Simulation summary

| crystal | symmetry | system | theory | remark | result |
|---|---|---|---|---|---|
| Mo5B2P | Fmmm | S substituting for P, 1 in 4 | HSE06 | - | DOS near E_F (about ±0.4 eV) 0.489 states/eV per atom |
| Ca1 O1(0001) surface | No. 194 | slab thickness = 9.5 Å | r²SCAN | - | ionisation energy 4.60 eV |
| Al3 Co1 | No. 63 | - | BEEF-vdW | - | DOS near E_F (about ±0.4 eV) 0.315 states/eV per atom |
| Ru1 Ta1 Ti1 W1(110) surface | No. 99 | slab thickness = 8.9 Å | mTASK | - | DOS near E_F (about ±0.2 eV) 0.692 states/eV per atom |
| ordered Cs0.5Rb0.5ZnP(11-20) surface | No. 164 | slab thickness = 10.2 Å | HISS | - | ionisation energy 3.89 eV |
| NaBi2NbO6 | P21/c | (010) surface, 9.1 Å film | r²SCAN | - | surface formation energy 0.60 J m⁻² |
| C2 Se1 Sn1 Ti4(11-20) surface | No. 187 | slab thickness = 8.0 Å | LDA | - | calculated band gap E_g 0.00 eV |
| Cl6 K2 Pu1 | No. 12 | - | BEEF-vdW | - | total magnetic moment per atom 0.44 μB per atom |
| Ir1 Pt1 Si1 | No. 216 | neutral interstitial Si, supercell of 48 atoms | LDA | - | DOS near E_F (about ±0.4 eV) 0.241 states/eV per atom |
| Ca2IrRh3 | R-3m | neutral Rh vacancy, 24-atom cell, from the pure elements | GGA-PBEsol | - | formation energy E_f 1.54 eV |
| Cu9 Hf2 Sc1 | No. 12 | Ag substituting for Cu (site 3 of 3), 1 out of 27 | GGA-PBEsol | - | DOS near E_F (about ±0.4 eV) 0.813 states/eV per atom |
| Al2 Co1 Ni2(001) surface | No. 139 | slab thickness = 21.5 Å | GGA-PBEsol | - | calculated band gap E_g 0.00 eV |
| ordered Rb0.5K0.5ZnP | No. 164 | - | HSE06 | - | E_f -0.50 eV atom⁻¹ |
| Fe5Sn | P-3m1 | neutral Sn-on-Fe antisite (next to 8 Fe and 3 Sn), 36-atom cell | GGA-PBEsol | - | DOS near E_F (about ±0.4 eV) 0.770 states/eV per atom; spin polarization near the Fermi level -21.60 %; maximum site-projected spin moment 2.499 μ_B |
| Al5 Ga1(11-20) surface | No. 187 | slab thickness = 4.3 Å | MS0 | doubtful: it includes the strain energy of another functional's geometry | surface formation energy 1.00 J m⁻² |
| Hf3 N6 Nb1 Sc2 | No. 12 | C substituting for N (site 1 of 2), 1 out of 18 | MACE-MPA-0 (machine-learned potential) | - | ΔE_sub 1.58 eV |
| Ir2 Ta1(010) surface | No. 65 | slab thickness = 6.0 Å | r²SCAN | - | E_vac − E_F 5.04 eV |
| Ga2 Sn1 Te1(110) surface | No. 122 | slab thickness = 13.1 Å | HSE06 | doubtful: it includes the strain energy of another functional's geometry | surface formation energy 0.46 J m⁻² |
| Ba2 Mg1 Sr1 | No. 123 | - | HSE06 | - | calculated band gap E_g 0.00 eV |
| K2 Pb1 Te4 Zr1 | No. 10 | neutral Pb vacancy, 32-atom cell, chemical potentials of the pure elements | r²SCAN | doubtful | formation energy E_f 2.64 eV |
| Ag1 Al5 Co4(110) surface | No. 123 | slab thickness = 8.0 Å | r²SCAN | - | E_vac − E_F 4.83 eV |
| LaYO2 | R-3m | (11-20) surface, 13.4 Å film | r²SCAN | - | average nearest-neighbor distance ⟨d_NN⟩ 2.224 Å; distance between the top and bottom atomic planes of the slab 11.42 Å; minimum nearest-neighbour distance 2.126 Å |
| F2 O1 Pt1 | - | Se substituting for F (2-fold site) in a sheet, 1 out of 16 | LDA | - | net magnetic moment of the simulation cell (spin only) 0.945 μ_B; maximum site-projected spin moment 0.527 μ_B |
| C1 Ge1 Si2(010) surface | No. 12 | slab thickness = 5.3 Å | MVS | - | DOS near E_F (about ±0.2 eV) 0.258 states/eV per atom |